Computed values

Within PET-OMAD-S (machine-learned potential), Nb_Hf in WHfCN (P3m1) (1/9 substitution) is found to have a substitution energy of 0.02 eV. Within TPSS, Ga substituting for Al in NiAl2 (I4/mmm) (1 in 18) (remark: doubtful: it includes the strain energy of another functional's geometry) is found to have a substitution energy of 0.14 eV. Within MACE-MPA-0 (machine-learned potential), Mn substituting for Li in LiPdAl2 (Fm-3m) (1 in 8) is found to have a substitution energy of 0.29 eV. Fe substituting for Pd in ThPd4Al8 (C2/m) (1 in 8) was studied in PET-OMat-S (machine-learned potential), where its substitution energy equals 1.06 eV. Within PBEsol, O substituting for P in CeP (Fm-3m) (1 in 16) is found to have a substitution energy of -2.04 eV. Pb_In in InP (I-4m2) (1-in-16 doping, with -0.5% equibiaxial strain parallel to (001)) was studied in PBE+D3(BJ) (remark: doubtful: it includes the strain energy of another functional's geometry), where its substitution energy equals 1.38 eV. Si_P in beta-ZrBaP2O8 (1/6 substitution) was studied in PW91 (remark: doubtful: it includes the strain energy of another functional's geometry), where its substitution energy equals 1.40 eV. Within MACE-MPA-0+D3(BJ) (machine-learned potential), Zr_Y in half-Heusler PtYSb (1/8 substitution) is found to have a substitution energy of 0.60 eV. K at the Rb position (site 2 of 3) in CuO2Rb3 (P21/c) (1 of 12 replaced) was studied in PBE (remark: doubtful: it includes the strain energy of another functional's geometry), where its substitution energy equals -0.10 eV. Te substituting for S (site 3 of 4) in NbMoS4 (Cm) (1 in 24) was studied in optB88-vdW (remark: doubtful: it includes the strain energy of another functional's geometry), where its substitution energy equals 1.25 eV. Cd_Al in TiSi2-type Al2Ru (1/16 substitution) was studied in PBEsol, where its substitution energy equals 2.25 eV. In substituting for Ge (site 1 of 3) in Ge3Si (P-6m2) (1 in 24) was studied in r²SCAN, where its substitution energy equals 0.84 eV. Within PBEsol, P_As (site 2 of 6) in GaIn2As3 (P3m1) (1/18 substitution) is found to have a substitution energy of -0.06 eV. Within SevenNet-l3i5+D3(BJ) (machine-learned potential), Ga_Sn in SnTiS4 (P3m1) (1/4 substitution) is found to have a substitution energy of 0.08 eV. Nb substituting for Ti (site 1 of 2) in HfTi3O8 (C222) (1 in 9) was studied in r²SCAN (remark: doubtful: it includes the strain energy of another functional's geometry), where its substitution energy equals 1.61 eV. Al_Sn (next to 3 Ge and 1 Sn) in Sn3Ge2Si (P3m1) (1/12 substitution) was studied in PET-MAD-S 1.6 (machine-learned potential), where its substitution energy equals -0.11 eV. Within PBE, Mo substituting for Nb (site 2 of 4) in TaNb3Sb4 (Cm) (1 in 12) is found to have a substitution energy of 0.92 eV. Within PBE, P_N in Ti2CN (I41/amd) (1/8 substitution) is found to have a substitution energy of 3.42 eV. Cd_Ag in AgAuTa6 (Pm-3) (1/4 substitution) was studied in PBEsol, where its substitution energy equals 0.16 eV. Mo substituting for W in delta-WN (P-6m2) (1 in 18) was studied in LDA (remark: doubtful: it includes the strain energy of another functional's geometry), where its substitution energy equals -0.61 eV. Te_P in Y2PCl3 (P4/mmm) (1/4 substitution) was studied in PBEsol, where its substitution energy equals -0.88 eV. Within PBE, Pb_Ga (site 1 of 2) in AlGa2As3 (P3m1) (1/8 substitution) is found to have a substitution energy of 1.65 eV. Hf_Nb in NbP (I41md) (1/18 substitution) was studied in PET-OMat-S (machine-learned potential), where its substitution energy equals -0.37 eV. Zn_Ga (site 2 of 3) in ordered PtAl0.25Ga1.75 (P-43m) (1/28 substitution) was studied in r²SCAN (remark: doubtful), where its substitution energy equals 0.33 eV. O_F in CaF2 (Fm-3m) (1/32 substitution) was studied in SevenNet-0 (machine-learned potential), where its substitution energy equals 3.56 eV. Within r²SCAN, Pb_Ga in zinc blende GaAs (1/16 substitution) (remark: doubtful: it includes the strain energy of another functional's geometry) is found to have a substitution energy of 1.99 eV. Within MACE-MPA-0+D3(BJ) (machine-learned potential), Zn_Sc in a sheet of ScSbTe3 (1/4 substitution) is found to have a substitution energy of 2.45 eV. Ge_Sb in B2AsSb (R3m) (1/7 substitution) was studied in PBEsol (remark: doubtful: it includes the strain energy of another functional's geometry), where its substitution energy equals -0.18 eV. Fe substituting for Si (site 1 of 2) in LuSi2NbO8 (I-4m2) (1 in 6) was studied in PBEsol, where its substitution energy equals 5.98 eV. Cl_Se (site 1 of 2) in Ti3Se2Te4 (P3m1) (1/8 substitution) was studied in SevenNet-l3i5 (machine-learned potential) (remark: doubtful: it includes the strain energy of another functional's geometry), where its substitution energy equals -0.36 eV. Within PET-OMat-S+D3(BJ) (machine-learned potential), Te substituting for S (site 3 of 3) in HfSSe (P3m1) (1 in 12) is found to have a substitution energy of 1.42 eV. Within LDA, P_Se (site 2 of 3) in ReMo3S5Se3 (Pm) (1/6 substitution) (remark: doubtful: it includes the strain energy of another functional's geometry) is found to have a substitution energy of 0.00 eV.